gaseous MoCl3(NCMe)2⁺, triplet, cation of: bis(acetonitrile)trichloromolybdenum by r2SCAN-D4//ωB97X-D3(BJ) (remark: the singlet is spin-contaminated, so the true gap is probably about twice this) => relative electronic energy of the singlet (triplet = 0) 0.35 eV
wurtzite GaN, nearest-neighbor Va_Ga–B_Ga pair, charge -1, spin 1, about C1 symmetry, nucleus: Ga with 4 N at 1.92 to 1.99 Å, 3.62 Å from the atom with the most spin by r2SCAN on HSE06 geometries (remark: the isotropic part lacks core polarization; in a test radical the isotropic part was over 25% off the all-electron value) => gallium-69 contact hyperfine constant -53.7 MHz, b(⁶⁹Ga) (axial hf term, A∥ = a + 2b) 0.49 MHz
dissociation of adsorbed SiF2I into SiFI* and F* on Si-terminated CoSi2(111) by optB88-vdW//rev-vdW-DF2 (remark: not checked against measurements) => energy change of the surface reaction, each species adsorbed on its own 0.40 eV
amorphous InGaZnO4 quenched at 270 K/ps, O atom (bonded to 2 In and 1 Zn; 3.05 Å from the defect) at interstitial H (charge +1; as a hydroxyl; nearest metals Zn at 2.5 Å, In at 2.8 Å, In at 2.8 Å, Ga at 3.0 Å and In at 3.1 Å) by HSE06 on r2SCAN geometries (remark: such values missed their lab check; a learned potential made the glass) => ¹⁷O quadrupolar coupling constant C_Q 5.96 MHz
reactant complex of the gas-phase protolysis MoO2Br2 + HN(CH3)2 → MoO2(N(CH3)2)Br + HBr, singlet by ωB97X-D3(BJ) => ΔS(298 K, 1 bar) relative to separated reactants -175.7 J/(mol K), Hirshfeld partial charge summed over the first reactant's atoms -0.26 e
HCN* on Al/Sc-terminated Al3Sc(111) by rev-vdW-DF2 (remark: this method missed its lab check on binding energies) => Gibbs adsorption energy within the harmonic approximation at 200 °C and 10 Pa -0.52 eV, Gibbs adsorption energy within the harmonic approximation at 300 °C and 10 Pa -0.26 eV, Gibbs adsorption energy within the harmonic approximation at 400 °C and 10 Pa -0.01 eV
gaseous (cyclopentadienyl)tris(dimethylamido)zirconium (ZrCp(NMe2)3), N atom (bonded to 2 C and Zr; one of 3 alike), isolated molecule by PBEsol ΔSCF on r2SCAN+rVV10 geometries (remark: its lab check passed, but lacked some of these elements) => nitrogen 1s ionisation energy referred to the vacuum level and calibrated against one measured line 403.07 eV, EB(N 1s) − EB(N 1s of N bonded to 3 H in gas-phase NH3) -2.45 eV
amorphous multicomponent oxide with In, Ga and Zn cations in a mole ratio of 3:1:2, O atom (bonded to 1 In, 2 Ga and 1 Zn; 2.69 Å from the defect) at interstitial H (charge -1; as H on metal; nearest metals Zn at 1.7 Å, In at 1.9 Å, In at 2.8 Å, Zn at 3.0 Å and Zn at 3.2 Å) by r2SCAN (remark: not checked against measurements; a learned potential made the glass; usually not the lowest form at this charge; includes a lasting rearrangement of the glass; without the cell's charged background, about 0.2 eV higher per unit of positive charge; with the core hole its sign may differ) => initial-state oxygen 1s core-electron binding energy minus its mean value in the film without defects 0.26 eV, initial-state contribution to the O 1s binding energy shift, referenced to the same atom with no defect present -0.14 eV
zinc-blende ZnS(110), with one H2S for each top Zn, a third of them split into SH and H, surface S atom (bonded to H and Zn, and to Si of the adsorbate; 0.1 Å below the adsorbate-free surface's top heavy atom) beside the adsorbed product of the step S-H* + SiMe3(NMe2) → S-SiMe3* + HNMe2, coverage 0.82 per nm² by r2SCAN+rVV10 (remark: the surface is metastable, as it has a lower form; the product may have lower forms) => S–H bond length 1.35 angstrom, S–Zn bond length 2.45 angstrom, substrate–adsorbate bond distance d(S–Si) 2.22 angstrom
alpha-cristobalite SiO2 (101) surface, single silanol coverage 4.9 /nm², reaction O-H* + Zr(NMe2)4 → O-Zr(NMe2)3* + HNMe2 (first ligand exchange), 1.63 nm² cell by rev-vdW-DF2//r2SCAN+rVV10 (remark: not checked against measurements) => pre-reaction adsorption energy, negative when bound -0.97 eV, reaction energy from separated reactants to separated products -1.57 eV, reaction energy at the most stable site found, from separated reactants to separated products -1.72 eV, product-complex energy relative to the separated reactants (products adsorbed, not yet desorbed) -2.39 eV, desorption energy E_des (gaseous product) 0.82 eV
Ir on W's site in free-standing monolayer 2H-WS2 by HSE06 (remark: a hybrid suits the metal reservoir poorly; not checked against measurements) => neutral formation energy relative to fcc Ir and bcc W 4.19 eV
CuAl2 in I4/mcm, free-standing [100] nanowire (d = 0.6 nm), 12 atoms per repeat, as Al8Cu4 by RPBE on rescaled r2SCAN geometries (remark: this method missed its lab check on elements' work functions; partly reconstructed from the ideal cut) => electron work function 4.04 eV